{"compound": "clean (0001) surface of Ru", "system": "reaction OMe* + H* → MeOH (ligand's removal by adsorbed hydrogen; following MeOH → OMe* + H*), A = 1.01 nm² per surface cell", "method": "RPBE//r²SCAN+rVV10", "remark": "not checked against measurements", "ΔE_rxn (separated products) [eV]": 0.54, "reaction energy to the adsorbed products, before desorption [eV]": 0.45, "energy needed to release the adsorbed product into the gas phase [eV]": 0.09}